HSEsol predicts that a neutral O vacancy (VO) (2-fold site) in BiCoO3 (#62) (40 atoms per supercell) has a total magnetic moment per cell of 6 Bohr magnetons and a max. atomic spin moment ms of 2.503 Bohr magnetons.